Calculated properties

compound; system; method; remark; result
pristine RuAl(110); ordered monolayer of the thiol C11H24S (R-SH → RS* + ½ H2, R = undecyl), molecules packed at 5.32 per nm², 2 to a cell; BEEF-vdW on rev-vdW-DF2 geometries; "this kind of calculation missed its lab check; r2SCAN+rVV10's magnetism here may be an artefact; such changes were mostly too negative"; coating-induced work function change -1.32 eV
clean Pd(111); ordered monolayer of the phosphonic acid C10H6F17O3P (R-PO(OH)2 → RPO3H* + ½ H2, R = 1H,1H,2H,2H-perfluorodecyl), molecules packed at 2.54 per nm², 1 to a cell; BEEF-vdW on rev-vdW-DF2 geometries; "this kind of calculation missed its lab check; r2SCAN+rVV10's magnetism here may be an artefact; such changes were mostly too negative; without spin, though the layer may be magnetic"; coating-induced work function change 0.63 eV
clean Re(0001); ordered monolayer of the amine C18H39N (R-NH2 → RNH2*, R = octadecyl), molecules packed at 4.36 per nm², 2 to a cell; r2SCAN+rVV10 on rev-vdW-DF2 geometries; "this kind of calculation missed its lab check; such changes were mostly too negative"; coating-induced work function change -3.03 eV
clean rutile TiO2 (110) surface; ordered monolayer of the alcohol C18H38O (R-OH → RO* + H*, R = octadecyl, H* on a surface anion), molecules packed at 2.61 per nm², 1 to a cell; r2SCAN+rVV10 on rev-vdW-DF2 geometries; "this kind of calculation missed its lab check; sensitive to the slab's thickness; such changes were mostly too negative"; ΔWF upon coating (vacuum-level offset, band bending not included) -1.29 eV
bare AlN(10-10); ordered monolayer of C6H6O (R-OH → RO* + H*, R = phenyl, H* on a surface anion), 3.24 molecules per nm², 1 per cell; rev-vdW-DF2; "this kind of calculation missed its lab check; such changes were mostly too negative"; ΔWF upon coating (vacuum-level offset, band bending not included) -0.85 eV
bare MgO(100); ordered monolayer of the amine C4H11N (R-NH2 → RNH2*, R = butyl), 4.55 molecules per nm², 2 per cell; rev-vdW-DF2; "this kind of calculation missed its lab check; such changes were mostly too negative"; ΔWF upon coating (vacuum-level offset, band bending not included) -1.53 eV
bare α-Al2O3(0001) slab; ordered monolayer of the carboxylic acid C19H38O2 (R-COOH → RCOO* + H*, R = octadecyl, H* on a surface anion), molecules packed at 2.56 per nm², 1 to a cell; rev-vdW-DF2; "this kind of calculation missed its lab check; such changes were mostly too negative"; ΔWF upon coating (vacuum-level offset, band bending not included) -0.92 eV
clean Rh(111); ordered monolayer of the alcohol C10H5F17O (R-OH → RO* + ½ H2, R = 1H,1H,2H,2H-perfluorodecyl), molecules packed at 3.22 per nm², 2 to a cell; optB88-vdW on rev-vdW-DF2 geometries; "this kind of calculation missed its lab check; such changes were mostly too negative; noisy by about 0.05 eV"; coating-induced work function change -0.06 eV
hydroxylated wurtzite ZnO(0001), with 5.6 bridging OH per nm²; ordered monolayer of the aminosilane C14H16F17NSi (O-H* + R-SiMe2(NMe2) → O-SiMe2R* + HNMe2, R = 1H,1H,2H,2H-perfluorodecyl), molecules packed at 2.22 per nm², 2 to a cell; rev-vdW-DF2; "this kind of calculation missed its lab check; the polar slab has an unscreened field; such changes were mostly too negative"; ΔWF upon coating (vacuum-level offset, band bending not included) 1.30 eV
pristine NiAl(110); ordered monolayer of the sulfonic acid C6H6O3S (R-SO3H → RSO3* + ½ H2, R = phenyl), molecules packed at 4.33 per nm², 2 to a cell; r2SCAN+rVV10 on rev-vdW-DF2 geometries; "this kind of calculation missed its lab check; such changes were mostly too negative"; coating-induced work function change -2.87 eV
clean Pt(111); ordered monolayer of the carboxylic acid C13H26O2 (R-COOH → RCOO* + ½ H2, R = dodecyl), molecules packed at 4.28 per nm², 2 to a cell; r2SCAN+rVV10 on rev-vdW-DF2 geometries; "this kind of calculation missed its lab check; such changes were mostly too negative"; coating-induced work function change -2.07 eV
pristine GaN(10-10); ordered monolayer of the sulfonic acid C18H38O3S (R-SO3H → RSO3* + H*, R = octadecyl, H* on a surface anion), molecules packed at 2.43 per nm², 2 to a cell; r2SCAN+rVV10 on rev-vdW-DF2 geometries; "this kind of calculation missed its lab check; such changes were mostly too negative"; ΔWF upon coating (vacuum-level offset, band bending not included) -0.39 eV